With HISS, we obtain for Hf2 Rh3 Ru1 Zr2 in P1, no. 1 a calculated energy gap of 0.00 eV.
Calculations on B1 Mg2 Pd6 in Fm-3m, no. 225 with DFT-r2SCAN yield a calculated energy gap of 0.00 eV.
Calculations on rock-salt NaCl in Fm-3m (+1.5% biaxial strain in the (110) plane) with GW (G₀W₀@PBE) yield a calculated energy gap of 7.91 eV. In experiments on unstrained NaCl (Fm-3m), the band gap is 9.0 eV (approximate, optical absorption).
With SOGGA11, we obtain for C1 Ga1 Hf2 in R3m, no. 160 a calculated energy gap of 0.00 eV.
Calculations on ordered Cd<sub>0.8</sub>Zn<sub>0.2</sub>Se in I-4, no. 82 ((001)-plane biaxial strain: -2.4%) with SCAN0 yield a calculated energy gap of 2.39 eV.
With DFT-HSE06, we obtain for Au4In3Sn3 in P2/c a calculated energy gap of 0.00 eV.
Calculations on TiSiO4 in Cmmm (on the lattice of GeSiO4) with HSE12s yield a calculated energy gap of 3.10 eV.
With DFT-HSE06, we obtain for Ge5 Si1 Ti2 Zr1 in C2, no. 5 a calculated energy gap of 0.00 eV.